{"formula": "TaNbO5", "sg": "I4mm, no. 107", "case": "4 GPa", "xc": "DFT (PBEsol)", "CBM effective mass [mₑ]": 0.38}
{"formula": "Mo4S3Te5", "sg": "Cm, no. 8", "case": "-3.6% [010] uniaxial strain", "xc": "DFT-LDA", "CBM effective mass [mₑ]": 0.58}
{"formula": "Ti2N2O", "sg": "Cmc21, no. 36", "xc": "DFT (PBE)", "CBM effective mass [mₑ]": 0.94}
{"formula": "Ta3VO10", "sg": "Pm, no. 6", "xc": "GLLB-SC", "remark": "doubtful", "CBM effective mass [mₑ]": 2.81}
{"formula": "K6NbAsSe8", "sg": "R3, no. 146", "xc": "DFT (PBEsol)", "CBM effective mass [mₑ]": 0.55}
{"formula": "NaLiCl2", "sg": "P4/mmm, no. 123", "xc": "DFT (PBEsol)", "CBM effective mass [mₑ]": 0.42}
{"formula": "ringwoodite (magnesium orthosilicate)", "case": "sheared by +3.6% between the [001] and [110] axes", "xc": "DFT (PBEsol)", "CBM effective mass [mₑ]": 0.38}
{"formula": "Ti5SiN8", "sg": "F-43m, no. 216", "case": "(001)-plane biaxial strain: +1%", "xc": "mBJ", "CBM effective mass [mₑ]": 0.42}
{"formula": "PbCaZr2O6", "sg": "P4/mmm, no. 123", "xc": "DFT (PBE)", "remark": "doubtful", "CBM effective mass [mₑ]": 0.70}
{"formula": "In3Ga5Se6S2", "sg": "P3m1", "case": "+2% biaxial strain in the (0001) plane, other dimensions held", "xc": "r²SCAN+D3(BJ)", "CBM effective mass [mₑ]": 0.14}
{"formula": "cubic barium titanate", "sg": "Pm-3m, no. 221", "xc": "DFT (PBEsol)", "CBM effective mass [mₑ]": 0.56, "expt.": "BaTiO3 (phase not stated): electron mass = 10 m_e (smallest effective mass, slightly oxygen-deficient)"}
{"formula": "W3MoSe12", "sg": "P4, no. 75", "xc": "r2SCAN meta-GGA", "CBM effective mass [mₑ]": 0.84}
{"formula": "M'-yttrium tantalate", "xc": "DFT (PBE)", "remark": "doubtful: the result may have an error that comes from the set-up or the analysis", "CBM effective mass [mₑ]": 1.83}
{"formula": "SiGe", "sg": "R-3m, no. 166", "case": "+1.5% [0001] uniaxial strain", "xc": "revPBE", "CBM effective mass [mₑ]": 0.19}
{"formula": "Sn2LaTaO6", "sg": "C2/m, no. 12", "xc": "DFT (PBE)", "CBM effective mass [mₑ]": 0.41}
{"formula": "Mg3Hf2O7", "sg": "Cmc21, no. 36", "case": "(001)-plane biaxial strain: +1.5%", "xc": "LAK", "CBM effective mass [mₑ]": 0.45}
{"formula": "m-hafnium oxide", "case": "(001)-plane biaxial strain: +1%", "xc": "DFT (PBE)", "CBM effective mass [mₑ]": 1.50}
{"formula": "Hg2FI", "sg": "I4mm", "xc": "r2SCAN meta-GGA", "CBM effective mass [mₑ]": 0.70}
{"formula": "Mg3CdO4", "sg": "Pm-3m, no. 221", "case": "(001)-plane biaxial strain: -1%", "xc": "GLLB-SC", "CBM effective mass [mₑ]": 0.32}
{"formula": "YGaN2", "sg": "R-3m", "xc": "DFT (PBEsol)", "CBM effective mass [mₑ]": 0.40}
{"formula": "GaScBN3", "sg": "P3m1, no. 156", "xc": "optB88-vdW", "CBM effective mass [mₑ]": 0.26}
{"formula": "OsSbSe", "sg": "P21/c, no. 14", "xc": "PW91", "remark": "doubtful", "CBM effective mass [mₑ]": 1.08}
{"formula": "Pb4GeSeTe4", "sg": "R3m", "case": "+0.8% biaxial strain in the (0001) plane", "xc": "DFT (PBE)", "remark": "doubtful", "CBM effective mass [mₑ]": 0.48}
{"formula": "tetragonal perovskite lead titanate", "case": "(110)-plane biaxial strain: -1.2%", "xc": "r2SCAN meta-GGA", "remark": "doubtful", "CBM effective mass [mₑ]": 0.95}